At the r2SCAN+DMFT at 600 K, paramagnetic level, NiO in Fm-3m (double counting: following, bands: r2scan, kelvin: 600) shows a largest long-lived local moment along one axis in paramagnetic DMFT of 1.88 μB.
According to DFT (r2SCAN), ordered Sc0.75Al0.25N in Cmc21, #36 has a density ρ of 4.06 g/cc, a ΔE vs. competing phases of 52 meV per atom and an atomization energy per atom of 6.34 eV atom⁻¹.
At the HSE06+D3 level, WOI2 in P-1, #2 shows a density ρ of 6.08 g/cc.
According to a study of an altermagnet's splitting in HSE06 (with r2SCAN's k-mesh correction), FeAlTeO6 in P-421m, #113 (remark: from a coarse k-mesh) has an average altermagnetic splitting ⟨ΔE⟩ from HSE06 of 0.133 eV.
According to DFT (r2SCAN), Fe6Zn in P4/nmm, #129 has a ΔEf of 0.01 eV atom⁻¹.
According to DFT (r2SCAN), BaNiTe3 in Cmcm, #63 has a density ρ of 6.71 g/cc, a ΔE vs. competing phases of 187 meV per atom, an atomization energy per atom of 3.50 eV atom⁻¹ and a density of states at the Fermi energy of 0.43 per eV per atom.
According to r2SCAN+U, SrCu2Ni2F12 in Pn-3, #201 has a ΔEf of -2.35 eV atom⁻¹.
According to r2SCAN+rVV10, Cu5GaO3S in P21/c has a volume per atom of 12.3 Å3/atom.
At the DFT (r2SCAN) level, Y2Mo3N6 in P-62m, #189 shows a density ρ of 7.01 g/cc and an atomization energy per atom of 6.00 eV atom⁻¹.
According to r2SCAN+rVV10, AuAl2TiS5 in P21/m has a ΔEf of -1.16 eV atom⁻¹.
At the r2SCAN+rVV10 level, YAl3Se6 in C2/c, #15 shows a ΔEf of -1.26 eV atom⁻¹.
According to DFT (r2SCAN), Ba2CuO2(BO3) in P21 has a density ρ of 5.09 g/cc, a ΔE vs. competing phases of 41 meV per atom and an atomization energy per atom of 5.52 eV atom⁻¹.
According to DFT (r2SCAN), the (10-10) surface of NaCrTe2 in P63mc, #186 has a work function φ of 4.86 eV.
According to r2SCAN+rVV10, the (021) surface of CdSeO4 in Cmcm, #63 has a valence band maximum below the vacuum level of 7.95 eV.
At the DFT (r2SCAN) level, GeNbO in C2, #5 shows a volume per atom of 14.0 Å3/atom.
At the DFT (r2SCAN) level, NdRu2O5 in Pnma, #62 shows a density ρ of 7.78 g/cc, a ΔE vs. competing phases of 52 meV per atom and a density of states at the Fermi energy of 0.28 per eV per atom.
According to DFT (r2SCAN), MgFe7V4O16 in P2/m has a shear modulus μ of 72 GPa and a Young's modulus E of 192 GPa.
According to r2SCAN+rVV10, Pb3CdTeSe3 in Pm-3m, #221 has a ΔEf of -0.52 eV atom⁻¹.
At the DFT (r2SCAN) level, TiPtCu2 in Cm, #8 shows a ΔEf of -0.50 eV atom⁻¹.
According to DFT (r2SCAN), MnZrN2 in P3m1 has a net magnetization μ₀M with unconstrained spin directions of 0.00 T and a net magnetic moment per magnetic atom with unconstrained spin directions of 0.00 μB.
At the r2SCAN+rVV10 level, Co2Al2S5 in C2, #5 shows a volume per atom of 19.7 Å3/atom.
At the DFT (r2SCAN) level, Mn4RhIr in P4/mmm, #123 shows a shear modulus μ of 80 GPa and a Young's modulus E of 203 GPa.
At the hybrid DFT (HSE06) level, BeB2O4 in I-42d shows a theoretical E_gap of 9.58 eV.
At the r2SCAN+DMFT at 600 K with a fixed double counting, paramagnetic level, L12 Fe3Ga in Pm-3m (double counting: fixed, bands: r2scan, kelvin: 600) shows a DMFT-calculated electronic gap of the paramagnet of 0.0 eV, a largest long-lived local moment along one axis in paramagnetic DMFT of 1.70 μB and a maximum DMFT instantaneous local moment √⟨m_z²⟩ of 2.28 μB.